Calculated properties

## reaction Ru(C2H4)Cp(CO)2* → RuCp(CO)2* + C2H4* on Ru(10-11)
r2SCAN+rVV10//rev-vdW-DF2 results
remark: the same calculation in rev-vdW-DF2 missed its lab check; a ligand is bound by another atom than usual; DFT didn't follow the whole path
intrinsic activation energy of the surface step, from the adsorbed reactant: 0.59 eV